Calculated properties

Compound & Case & Method & Remark & Result \\
\hline
pseudomorphic Ag film on Ir(100) & 2 monolayers & r2SCAN+rVV10 & - & E_vac − EF 4.32 eV; shortest bond from the contact layer to a substrate Ir atom 2.89 Å; Bader partial charge per atom in the first layer 0.10 e; unsigned Hirshfeld spin moment per atom in the outermost layer 0.00 μB; surface-layer d-band centre with respect to the Fermi level -4.53 eV \\
gaseous TiCp(OH) & name: (cyclopentadienyl)(hydroxo)titanium & binary-encounter-Bethe (BEB) theory on Hartree-Fock orbitals with an ωB97M-V threshold & not checked against measurements; Hartree-Fock's electronic state may differ from DFT's & electron-impact TICS at 50 eV 15.3 Å²; electron-impact TICS at 70 eV 16.3 Å²; electron-impact TICS at 100 eV 16.0 Å²; electron-impact TICS at 200 eV 12.9 Å²; electron-impact TICS at 500 eV 7.74 Å²; electron-impact TICS at 1000 eV 4.73 Å² \\
conversion of singlet distorted octahedral [ReO3Cl(H2O)2] to singlet trigonal bipyramidal [ReO3Cl(H2O)] in aqueous solution & balanced by liquid water & r2SCAN-D4/SMD//B3LYP-D4 with no outer waters & not checked against measurements & ΔG⦵ at 25 °C 6.7 kJ/mol \\
α-Al2O3 & point defect Co_Al, neutral, 1e20 defects/cm³ & HSE06 (partly with r2SCAN force constants) + T-matrix and Boltzmann transport & the same calculation in r2SCAN missed its lab check & 300 K lattice thermal conductivity k⊥c 34.5 W/m·K; c-axis lattice thermal conductivity κL at 300 K 36.1 W/m·K \\
Si dangling bond (backed by three C) with added NH2 near the interface of SiO2 on the polar faces of 4H-SiC & 0.8 Å into the 4H-SiC from interface 1, the Si face, (0001), of 4H-SiC against SiO2 & DFT-r2SCAN & one site in one model; the passivant also bonds to other atoms; this method missed its lab check & N–H separation at charge state 0 1.014 Å; ν̃_harm(N-H), charge state 0 3516 1/cm; anharmonic N-H stretch vibration wavenumber, q = 0 3372 1/cm; harmonic N-D bond-stretching wavenumber, charge state q = 0 2569 1/cm; anharmonically corrected N-D stretch wavenumber for charge state 0 2492 1/cm \\
anatase TiO2 co-doped with 1 Y and 1 Ta on Ti sites per 16 formula units & lowest arrangement found, stress-free, space group P1 & DD-PBE0 on r2SCAN+rVV10 geometries & not checked against measurements & computed E_gap 3.61 eV \\
the aqueous cleavage of the B-O bond of B(OH)2-OSi(OH)3 (a cluster model of borosilicate glass) by HF with H3O⁺ & 3 further explicit waters, etchant at 1 mol/L, its parts already together, associative path & ωB97M-V/SMD//B3LYP-D4 & this method missed its lab check & electronic energy change on forming the reactant complex from the isolated reactants -47.2 kJ/mol; electronic energy of the first transition state (B–F bond formation with hydrogen transfer) with respect to the isolated reactants -20.0 kJ/mol; electronic energy of adduct IM1 with respect to the separated reactants -55.6 kJ/mol; ΔE(TS2, H transfer) relative to separated reactants -56.1 kJ/mol; electronic energy change on forming the second intermediate (an adduct) from the isolated reactants -68.4 kJ/mol; electronic energy of the third transition state relative to the separated reactants (B-O breaks and 2 H transfers) -29.3 kJ/mol \\
single gas-phase pair of neutral F and Xe atoms & lowest electronic state found, relative to the separate atoms & scalar-relativistic ωB97M-V & not checked against measurements & pair interaction energy at an interatomic distance of 1.8 Å 1.168 eV; pair interaction energy at an interatomic distance of 2 Å 0.075 eV; pair interaction energy at an interatomic distance of 2.2 Å -0.262 eV \\
B-doped rutile TiO2 with 2 B replacing Ti and 1 O vacancy per 16 formula units & lowest arrangement found, stress-free, space group P1, the ideal rutile cell's axes a ≤ b, single domain at 0 K and fixed strain & r2SCAN+rVV10 with PBEsol's Born charges and ε∞ & this method missed its lab check; the cell is polar, so this may be a frozen ferroelectric's response; undoped rutile TiO2 comes out much too soft & lowest principal static dielectric constant 65.5; middle eigenvalue of ε_static 83.8; largest principal component of the total (electronic + ionic) static dielectric tensor 87.9 \\
second intermediate in the aqueous cleavage of the Si-Si bond of Si(OH)3-SiH3 (a cluster model of silicon) by F⁻ & no further explicit waters, etchant at 1 mol/L, associative path; at this point: with the bond broken and a new group on the center & B3LYP-D4/C-PCM & - & r(Si–Si_leaving) 3.944 Å; Si-F bond length (entering group) 1.614 Å; angle of the new bond relative to the bond to the leaving group 108 degrees \\
one Ga atom filling a single Si vacancy 4.9 Å beneath the Ni/Si-terminated (111) facet of NiSi & axes b < a < c & RPBE on rescaled rev-vdW-DF2 geometries & the same calculation in rev-vdW-DF2 missed its lab check on pure metals & substitutional impurity formation energy (μ_Ga set by gaseous GaH3 minus 3/2 H2, μ_Si by bulk solid Si) -0.90 eV \\
a-InGaZnO4 (cooling rate 3 K/ps) & O atom (neighbours Zn at 1.96 Å (which has 4 O), In at 2.04 Å (6 O), In at 2.09 Å (6 O); 2.54 Å from the defect) at interstitial H (charge -1; as H on metal; nearest metals Ga at 1.7 Å, Zn at 1.8 Å, Ga at 2.5 Å, In at 2.9 Å and In at 3.2 Å) & r2SCAN ΔSCF & not checked against measurements; a learned potential made the glass; usually not the lowest form at this charge; without the cell's charged background, about 0.2 eV higher per unit of positive charge & O 1s XPS binding energy shift vs. the mean over O atoms in the defect-free film -1.11 eV \\
SiI4 adsorbate on NbSi2(10-12), Si-terminated & - & optB88-vdW//rev-vdW-DF2 & the same calculation in rev-vdW-DF2 missed its lab check; some starts fell apart, so it may be short-lived & adsorption energy E_ads (negative = bound) -0.99 eV; formation energy E_f with respect to gaseous HI, SiH4 and H2 -3.72 eV \\
CH3CH(CH3)OH(ads) on Ru(0001) with an initial EtCp coverage of 1.9 per nm² & 1.59 nm² cell & rev-vdW-DF2 & this method missed its lab check on clean surfaces; the clean surface's cell may differ in width & adsorption energy relative to that on the clean surface (positive = destabilized) 0.13 eV \\
amorphous phase of In-Ga-Zn-O with 2:1:3 cation stoichiometry & Zn atom (neighbours O at 1.92, 1.98, 2.01 and 2.04 Å; H at 1.70 Å; nearest metal Ga at 3.03 Å; 1.7 Å from the defect) at interstitial H (charge 0; as H on metal; nearest metals Zn at 1.7 Å, In at 2.0 Å, Zn at 2.8 Å, Zn at 2.9 Å and Zn at 3.0 Å) & DFT-r2SCAN & a learned potential made the glass; the structure isn't a minimum in HSE06; the isotropic part lacks core polarization; this form is never the stable one in HSE06 & ⁶⁷Zn Fermi contact coupling constant -58.5 MHz; ⁶⁷Zn hyperfine coupling Axx (smallest-magnitude principal value) -40.4 MHz; ⁶⁷Zn hyperfine principal value (intermediate in magnitude) -61.2 MHz; ⁶⁷Zn hyperfine principal value (largest in magnitude) -73.8 MHz \\
gas-phase reaction BF2(OH) → BF2 + OH & - & r2SCAN-D4//PBE0-D3(BJ) & not checked against measurements & BDE at 298 K 604.8 kJ/mol \\
clean TiN(100) surface & reaction Ru(chd)(CO)3 → Ru(chd)(CO)2* + CO* (Ru(chd)(CO)3 = tricarbonyl(1,3-cyclohexadiene)ruthenium) at a full inhibitor layer of pyridine (bound by pyridine → C5H4N* + ½ H2; 4.5 per nm²), 1.78 nm² cell & rev-vdW-DF2//r2SCAN+rVV10 & not checked against measurements; a higher saddle may lie on the way; from a constrained structure, not a true saddle & TS energy relative to separated reactants 1.89 eV; ΔETS = ETS(with inhibitor) − ETS(without inhibitor), best site on each surface 2.35 eV \\
gas-phase reaction ZnMe2(C2H4) → ZnMe2 + C2H4 & - & PBE0-D3(BJ) & a ligand is only loosely held & d(Zn-C) to the leaving ligand in the reactant 3.221 Å; total Wiberg-Mayer bond index to the leaving ligand 0.00; total Bader charge of the departing ligand in the reactant complex 0.02 e; vertical electronic dissociation energy (unrelaxed fragments) 14 kJ/mol \\
carbon-depositing step CCN* → CN* + C* on the (211) face of iridium & - & harmonic transition-state theory on r2SCAN+rVV10//rev-vdW-DF2 & the same calculation in rev-vdW-DF2 missed its lab check on barriers & log10 of the forward rate coefficient in s⁻¹ at 200 °C 3.6; log10 of the forward rate coefficient in s⁻¹ at 300 °C 5.2; log10 of the forward rate coefficient in s⁻¹ at 400 °C 6.4; lg(k_rev/s⁻¹) at 300 °C, site-normalised, unit coverages -1.3 \\
dimerized Si(100) (2×1) with a monolayer of H, one on each dimer atom & O atom (in C2HF3O2; bonded to C, and to Si of the surface) of reacted CF3COOH (inserted into a surface Si-Si bond), coverage 0.85 per nm² & r2SCAN ΔSCF on r2SCAN+rVV10 geometries & not checked against measurements; other products may be lower & ΔEB(O 1s) relative to C-bonded O in CF3COOH gas -2.69 eV; initial-state O 1s chemical shift referenced to C-bonded O in the free CF3COOH molecule -0.09 eV; O 1s core-level shift minus its initial-state part, relative to O bonded to C in gas-phase CF3COOH -2.60 eV \\
a-SiO2 with an OH site density of 4.1 sites/nm² & reaction O-H* + HfCp(NMe2)3 → O-Hf(C5H5)(NMe2)2* + HNMe2 (HfCp(NMe2)3 = (cyclopentadienyl)tris(dimethylamido)hafnium) at a full inhibitor layer of (dimethylamino)trimethylsilane (bound by SiMe3(NMe2) + H* → SiC3H9* + C2H7N; 2.8 per nm²), less one molecule per cell,, 1.45 nm² cell, gas at 10 Pa & transition-state theory on ωB97M-V//r2SCAN+rVV10 & not checked against measurements; one patch of a glass that a learned potential made; the slab has a lower form; with estimated vibrations & common logarithm of the net per-site reaction rate in s⁻¹ at 150 °C, competition from other reactions ignored 3.4; common logarithm of the net per-site reaction rate in s⁻¹ at 250 °C, competition from other reactions ignored 2.0; common logarithm of the net per-site reaction rate in s⁻¹ at 350 °C, competition from other reactions ignored 1.1 \\
O-deficient site (V_O) with added N close to the a-Al2O3/a-SiO2 interface & 1.2 Å into the amorphous Al2O3 from interface 1 & HISS & one site in one model; includes a wider rearrangement of the stack; the same calculation in HSE06 missed its lab check & (+2/+1) charge transition level above the VBM of amorphous Al2O3 2.52 eV; (+1/0) charge transition level above the VBM of amorphous Al2O3 2.49 eV \\
reactant complex for gas-phase abstraction from NbCl5 by SiCl3 to give NbCl4 and SiCl4 & doublet & ωB97X-D3(BJ) & - & Nb-Cl bond length (bond that breaks during the reaction) 2.33 Å; Mayer bond order of the Nb–Cl bond broken in the reaction 1.05; r_Si–Cl (bond formed during the reaction) 3.18 Å; Si-Cl Mayer bond order (bond formed by the reaction) 0.07 \\
aqueous cleavage of the Si-C bond of Si(OH)3-C≡CH (a cluster model of a low-k film, as made or after a plasma) by acid hydrolysis with H3O⁺ & 3 further explicit waters, etchant at 1 mol/L, associative path & ωB97M-V/SMD//B3LYP-D4 & this method missed its lab check; probably too high, as the hydronium must stay beside the bond & gas-phase electronic contribution to ΔG‡ at 25 °C 42.3 kJ/mol; ΔΔG‡_solv (continuum model, 25 °C) 41.3 kJ/mol; contribution of the zero-point energy change to the free energy of activation at 25 °C 5.5 kJ/mol; thermal correction to ΔH‡ at 25 °C (ZPE not included) -6.5 kJ/mol; entropy term (-TΔS) of the free energy barrier at 25 °C 66.9 kJ/mol \\